1. TiIrCu in Cmcm, at 7.5 GPa: v2-sregTM near-Fermi-level density of states (DOS, window half-width ≈ 0.2 eV) 0.469 states/eV per atom
2. Au2 Ge2 Hf1 Y1 in P-3m1, trigonal: PBEsol+SOC near-Fermi-level density of states (DOS, window half-width ≈ 0.2 eV) 0.562 states/eV per atom
3. Ca1 Ge1 Pt1 Si2 in I4mm, tetragonal: HISS near-Fermi-level density of states (DOS, window half-width ≈ 0.2 eV) 0.212 states/eV per atom
4. Cl6 Rb2 Ta1 in Fm-3m, cubic: WC near-Fermi-level density of states (DOS, window half-width ≈ 0.2 eV) 1.062 states/eV per atom
5. Al2 Ga1 Zr1 in I4/mmm, tetragonal, pressure: 20 GPa: vdW-DF3-opt1 near-Fermi-level density of states (DOS, window half-width ≈ 0.2 eV) 0.291 states/eV per atom, avg. Fermi velocity vF 6.771 10⁵ m/s
6. Se1 Te1 Ti1 in P-3m1, trigonal, using the HfSeTe cell parameters: BEEF-vdW (remark: doubtful) near-Fermi-level density of states (DOS, window half-width ≈ 0.2 eV) 0.527 states/eV per atom
7. ScTi2PtN in I4/mcm: rev-vdW-DF2 (remark: doubtful: the average over energy may be far from the value at the Fermi level itself, and can even change the other way) near-Fermi-level density of states (DOS, window half-width ≈ 0.2 eV) 0.445 states/eV per atom
8. Au3 Nb1 V2 in P4/mmm, tetragonal, using the NbV2Rh3 cell parameters: PBEsol near-Fermi-level density of states (DOS, window half-width ≈ 0.2 eV) 0.908 states/eV per atom, direction-averaged Drude plasma frequency 6.091 eV, basal-plane Drude plasma energy ħω_p 6.759 eV, c-axis unscreened plasma energy 4.467 eV, bulk resistivity × MFP, directional mean 6.752 10⁻¹⁶ Ω m², resistivity–mean free path product in the basal plane 5.274 10⁻¹⁶ Ω m²
9. Al1 Sc1 Y1 Zn1 in F-43m, cubic: WC near-Fermi-level density of states (DOS, window half-width ≈ 0.2 eV) 0.639 states/eV per atom, avg. Fermi velocity vF 3.427 10⁵ m/s
10. Mo4 Nb1 Pt2 Rh1 in P-4m2, tetragonal: HSE06 near-Fermi-level density of states (DOS, window half-width ≈ 0.2 eV) 0.342 states/eV per atom
11. C2 Ge1 Si2 Sn1 in P3m1, trigonal: r²SCAN near-Fermi-level density of states (DOS, window half-width ≈ 0.2 eV) 0.120 states/eV per atom, bulk resistivity × MFP, directional mean 44.51 10⁻¹⁶ Ω m², resistivity–mean free path product in the basal plane 37.16 10⁻¹⁶ Ω m², (ρλ)_c 73.67 10⁻¹⁶ Ω m²
12. B3 In1 Sb4 in R3m, rhombohedral, pressure: 10 GPa: HSE12 near-Fermi-level density of states (DOS, window half-width ≈ 0.2 eV) 0.195 states/eV per atom
13. titanium diselenide (TiSe2) in P42/mnm, tetragonal: SCAN+rVV10 near-Fermi-level density of states (DOS, window half-width ≈ 0.2 eV) 0.138 states/eV per atom
14. ScTiFe4 in F-43m: PBEsol (remark: doubtful) near-Fermi-level density of states (DOS, window half-width ≈ 0.2 eV) 0.901 states/eV per atom, near-EF spin polarization 11.52 %, G_VRH 78.24 GPa, E_Hill 201.7 GPa, second-order elastic constant C11 238.9 GPa, second-order elastic constant C12 119.2 GPa
15. Ag1 Al1 Zr2 in P4/mmm, tetragonal: r2SCAN+rVV10 near-Fermi-level density of states (DOS, window half-width ≈ 0.2 eV) 0.818 states/eV per atom, avg. Fermi velocity vF 3.752 10⁵ m/s
16. As5 Ti4 in I4/m, tetragonal: r2SCAN+SOC near-Fermi-level density of states (DOS, window half-width ≈ 0.2 eV) 0.386 states/eV per atom